First-principles data

r2SCAN with spin–orbit coupling gives mobile holes (h⁺) in CTAS (TaAl3Ca3Si2O14) (remark: The holes are so heavy that they may hop rather than move in bands, which the calculation assumes) a thermopower S with 1e+18 carriers/cm³ at 900 K of 849 uV/K, a thermopower S with 1e+19 carriers/cm³ at 900 K of 651 uV/K, a thermopower S with 1e+20 carriers/cm³ at 900 K of 452 uV/K and a thermopower S with 1e+21 carriers/cm³ at 900 K of 254 uV/K.
r2SCAN meta-GGA gives orthorhombic FeNbP (Pnma, #62) a Drude plasma energy of 1.8 eV, a r.m.s. band velocity at the Fermi level of 0.25 ×10⁶ m/s, a total density of states at E_F (spin up + spin down) of 0.25 per eV per atom, an electron–phonon coupling constant λ of 0.14, a λ_tr of 0.15 and a phonon energy ħω where cumulative λ_tr(ω) reaches λ_tr/2 of 26 meV.
r2SCAN meta-GGA gives tetragonal AlInZnS4 (I-4, #82) a peak center of the strongest Raman line of 216 1/cm, an area % of the strongest Raman peak of 43, a scattering efficiency of the strongest Raman-active phonon of 810 ×10⁻⁹ per cm per sr, a combined scattering efficiency of all Raman-active modes of 1900 ×10⁻⁹ per cm per sr and an average electronic dielectric constant of 5.10.
r2SCAN+U predicts that monoclinic V4Mn2Ba3O14F2 (C2/m, #12) (at T = 300 K) has a frequency at which the normalised accumulated lattice thermal conductivity reaches 50% of 45 1/cm and a frequency at which the normalised accumulated lattice thermal conductivity reaches 90% of 227 1/cm.
r2SCAN meta-GGA predicts that Ba3Mg2Cu2P4 (P-3m1) has a mean on-site interatomic force constant (IFC) for Ba of 72 N/m, a mean on-site interatomic force constant (IFC) for Mg of 97 N/m, a mean on-site interatomic force constant (IFC) for Cu of 53 N/m and a mean on-site interatomic force constant (IFC) for P of 100 N/m.
r2SCAN meta-GGA predicts that MgPd2PtO6 (Cmmm) (at 300 K) has a phonon thermal conductivity (κ_ph) of 25 W/(m·K), an isotope-pure lattice thermal conductivity (LTC) of 26 W/(m·K), a κ_L at 100 nm grain size of 12 W/(m·K), a phonon thermal diffusivity of 9.1 mm²/s, a ρc_v of 2.75 MJ/(m³ K) and an anharmonic linewidth/frequency (heat-capacity-weighted, %) of 1.4.
PBEsol with spin–orbit coupling gives mitrofanovite Pt3Te4 (R-3m, #166) a Drude plasma frequency in the a direction of 4.9 eV and an ω_p (E ∥ c) of 3.0 eV.
r2SCAN+rVV10 and HSE06 predicts that orthorhombic CrSBr (Pmmn, #59) has a wavenumber ν̃ of the most intense IR line of 312 1/cm, an integrated intensity of the strongest infrared absorption band of 564 km/mol, a total IR intensity of 882 km/mol and a wavenumber of the highest-lying longitudinal polar phonon of 389 1/cm.